Calculated properties

According to r2SCAN+rVV10, a surface Hf atom (bonded to 4 F and 4 O; 2.2 Å below the adsorbate-free surface's top heavy atom) beside intact adsorbed hexafluoroacetylacetone (enol) on fluorinated m-HfO2(-111) at a coverage of 18.3 F atoms nm⁻² (coverage 0.76 per nm²) (remark: the surface is metastable, as it has a lower form; a bond of the surface opens) has a smallest bond length d(Hf–F) of 1.93 Å, a maximum Hf–F bond length of 2.21 Å, a smallest bond length d(Hf–O) of 2.09 Å and a maximum Hf–O bond length of 2.39 Å.